DFT results

- reaction CF3C(O)2CHC(CF3)O* → hfac* + O* on Cu(111), hfac: hexafluoroacetylacetonate: rev-vdW-DF2 (remark: not checked against measurements) ΔE_rxn (species adsorbed separately) 0.10 eV
- elementary step MoHCl3* + H* → MoCl3* + H2* on Mo(110): optB88-vdW//rev-vdW-DF2 (remark: this method puts whole depositions too far uphill) ΔE_rxn (species adsorbed separately) 1.50 eV
- amorphous Si3N4 with 4.3 NH2 and 4.3 NH per nm², reaction N-H* + Hf(NMe2)4 → N-Hf(NMe2)3* + HNMe2 (first ligand exchange), A = 1.16 nm² per surface cell: HSE06-D3(BJ)//r2SCAN+rVV10 (remark: not checked against measurements; its edge-sharing tetrahedra may be unusually reactive; one patch of a glass that a learned potential made) E_rxn (separated products vs. separated reactants) -0.93 eV, reaction energy ΔE, separated reactants → adsorbed products (before desorption) -1.52 eV, ΔE_des of the gaseous product 0.60 eV
- the reaction CH3C(CH)O* → CH3CO* + CH* on W(110): r2SCAN+rVV10//rev-vdW-DF2 (remark: not checked against measurements) ΔE_rxn (species adsorbed separately) -0.96 eV
- Si0.5Ge0.5(100)-(2×1), with one H on each dimer atom, etch step (*Si)SiH3 + H(g) → *Si• + SiH4(g) (H• breaking the last Si-Si back bond; once the site has reacted with 2 H2), at a site with one Si that starts bonded to H at 1.48, H at 1.49, H at 1.49 and Si at 2.35 Å, whose 2.35 Å bond breaks, 1.22 nm² cell: RPBE//r2SCAN+rVV10 (remark: not checked against measurements; may include the relief of strain in an etched pit; one random arrangement of the alloy) energy of reaction for infinitely separated reactants and products -1.86 eV, energy of the adsorbed products relative to the separated reactants -1.69 eV, E_des of the gaseous product -0.17 eV
- amorphous WO3 with 4.1 OH per nm² (a model of tungsten's native oxide), reaction O-H* + RuCpEt(CO)2 → O-Ru(C5H5)(CO)2* + C2H6 (RuCpEt(CO)2 = dicarbonyl(cyclopentadienyl)(ethyl)ruthenium), 1.46 nm² cell: HSE06-D3(BJ)//r2SCAN+rVV10 (remark: not checked against measurements; one patch of a glass that a learned potential made) final-state energy with products adsorbed, relative to reactants at infinite separation -2.06 eV, reaction energy including product desorption, relative to the separated reactants -1.70 eV, gaseous product desorption energy 0.35 eV
- Ru(0001) (clean surface), reaction AlCl3 → AlCl2* + Cl* at a full inhibitor layer of aniline (bound by aniline → C6H6N* + ½ H2; 1.9 per nm²), A = 1.57 nm² per cell: r2SCAN+rVV10 (remark: not checked against measurements) final-state energy with products adsorbed, relative to reactants at infinite separation -3.80 eV
- reaction Al(CH3CH(CH2)CH3)(iPr-amd)* → Al(iPr-amd)* + CH3CH(CH2)CH3* on Al/Ni-terminated NiAl(110), iPr-amd: N,N'-diisopropylacetamidinate: optB88-vdW//rev-vdW-DF2 (remark: this method puts whole depositions too far uphill) ΔE_rxn (species adsorbed separately) 0.53 eV
- vitreous Sc2O3, reaction Sc-O + H2O → Sc-OH + H-O of one molecule with one Sc-O bond, reaction at one typical 2.31 Å bond, where the attacked Sc has 7 O ligands and the departing O binds 4 Sc at 90°, 100° and 132° to that bond: rev-vdW-DF2 on r2SCAN+rVV10 geometries (remark: the same calculation in r2SCAN+rVV10 missed its lab check on reaction energies; a learned potential made the glass; other bonds change too; the search is unsure in glasses with a metal) overall reaction energy from the free gas molecule and guest-free glass to the product (negative if downhill) 1.41 eV
- step acac + O → CH3C(O)CHC(CH2)O + OH with all species adsorbed on rhodium (111), acac: acetylacetonate: optB88-vdW//rev-vdW-DF2 (remark: not checked against measurements) ΔE_rxn (species adsorbed separately) 0.01 eV
- Mo(NH2)Cl* + H* → Mo(NH2)* + HCl* on the Mo/N-terminated β-Mo2N(001) surface: RPBE//rev-vdW-DF2 (remark: this method puts whole depositions too far uphill; the program warned about an electronic state) ΔE_rxn (species adsorbed separately) 2.63 eV
- the reaction Si2H6* → SiH3SiH2* + H* on Si-terminated C54-TiSi2(111) precovered with 4.4 CH3CH(CH3)O per nm², 1.36 nm² cell: rev-vdW-DF2 (remark: not checked against measurements; the surface itself rearranges; the layer rearranges into a lower form than its reference; an adsorbed state may be short-lived; the layer rearranges into a higher form than its reference, and a lower one may exist; the layer has a lower arrangement that the search missed; the search may have missed a lower arrangement of the layer) ΔE_rxn (species adsorbed separately) 0.40 eV
- the reaction Al(CH3)3* + TaF5* → Al(CH3)3F* + TaF4* on Al-terminated Al3Ta(110): optB88-vdW//rev-vdW-DF2 (remark: this method puts whole depositions too far uphill) ΔE_rxn (species adsorbed separately) -0.23 eV
- elementary step NH3* + I* → NH2* + HI* on Al/Ir-terminated IrAl(110): r2SCAN+rVV10//rev-vdW-DF2 (remark: not checked against measurements) ΔE_rxn (species adsorbed separately) 1.74 eV
- decomposition of adsorbed CH3CH(CH3)NC(CH3)NC(CH)CH3 to adsorbed CH3CH(CH3)NC(CH3)N and adsorbed CH3CCH on Co/Si-terminated CoSi(100): optB88-vdW//rev-vdW-DF2 (remark: not checked against measurements) ΔE_rxn (species adsorbed separately) -0.07 eV
- elementary step C2* → 2C* on the (111) facet of Ir: optB88-vdW//rev-vdW-DF2 (remark: not checked against measurements) ΔE_rxn (species adsorbed separately) -0.92 eV
- CO2* → CO* + O* on the Si-terminated NbSi2(10-12) surface: optB88-vdW//rev-vdW-DF2 (remark: not checked against measurements; the surface itself rearranges) ΔE_rxn (species adsorbed separately) -1.57 eV
- reaction (EtCp)* → cyclo[C(CHCH3)CHCHCHCH]* + H* on Ni-terminated δ-Ni2Si(100) (axes b < a < c): RPBE//rev-vdW-DF2 (remark: not checked against measurements) ΔE_rxn (species adsorbed separately) 0.12 eV
- reaction TaH3Cp2* + H* → TaH2Cp2* + H2* on Si-terminated TaSi2(10-12): optB88-vdW//rev-vdW-DF2 (remark: this method puts whole depositions too far uphill) ΔE_rxn (species adsorbed separately) -0.30 eV
- Al(CH3CH(CH2)CH3)2* + ScCl3* → Al(CH3CH(CH2)CH3)2Cl* + ScCl2* on the Al/Sc-terminated Al3Sc(111) surface: r2SCAN+rVV10//rev-vdW-DF2 (remark: this method puts whole depositions too far uphill) ΔE_rxn (species adsorbed separately) 0.75 eV
- SiClI3* → SiClI2* + I* on the Si-terminated NiSi2(111) surface: r2SCAN+rVV10//rev-vdW-DF2 (remark: not checked against measurements) ΔE_rxn (species adsorbed separately) -1.40 eV
- Co(0001) (clean surface), reaction [C2H3O2]* + MoCl5 → Cl* + [C2H3O2]MoCl4* at a full inhibitor layer of acetic acid (bound by AcOH → C2H3O2* + ½ H2; 6.8 per nm²), less one molecule per cell,, A = 1.47 nm² per cell: optB88-vdW//r2SCAN+rVV10 (remark: not checked against measurements) final-state energy with products adsorbed, relative to reactants at infinite separation -2.30 eV
- a-SiO2 (4.1 OH/nm²), reaction O-H* + MoCl5 → O-MoCl4* + HCl, A = 1.45 nm² per cell: rev-vdW-DF2//r2SCAN+rVV10 (remark: not checked against measurements; one patch of a glass that a learned potential made; the slab has a lower form) final-state energy with products adsorbed, relative to reactants at infinite separation -0.45 eV, reaction energy including product desorption, relative to the separated reactants -0.15 eV, reaction energy between isolated reactants and isolated products, surface annealed -0.39 eV, gaseous product desorption energy 0.31 eV
- the reaction Al(CH3CH(CH2)CH3)2I* → Al(CH3CH(CH2)CH3)I* + CH3CH(CH2)CH3* on Al-terminated γ-TiAl(110): rev-vdW-DF2 (remark: this method puts whole depositions too far uphill) ΔE_rxn (species adsorbed separately) -0.17 eV